Crystal, Space group, Case, Method, Calculated energy band gap [eV], measured
Mg2GeO4, "Fd-3m, no. 227", [001] axis strained uniaxially by -1.5%, GW (G0W0@HSE06), 6.74, "Mg2GeO4 (spinel, Fd-3m): optical gap 5.1 eV (film, spectroscopic ellipsometry)"
Zr3N2, R-3c, -, HSE12, 0.00, -
In2AlAs3, Cm, -, HSE06 hybrid DFT, 0.00, -
HfTaNbMo3, "Cmm2, no. 35", in the unit cell of TiTaNbMo3, HSE06 hybrid DFT, 0.00, -
Nb2Pt, I4/mcm, +1.6% biaxial strain in the (001) plane, HSE06 hybrid DFT, 0.00, "unstrained Nb2Pt (P42/mnm): band gap 0 eV (a metal, no gap)"
ScPt2Pb, Fm-3m, on the lattice of ScCo2Pb, HSE06 hybrid DFT, 0.00, -
MgIn2HfO6, "R3, no. 146", [11-20] axis strained uniaxially by -4.5%, HSEsol, 4.13, -
Ni2GeS4, "I-42m, no. 121", -, PBEsol+DMFT, 0.00, -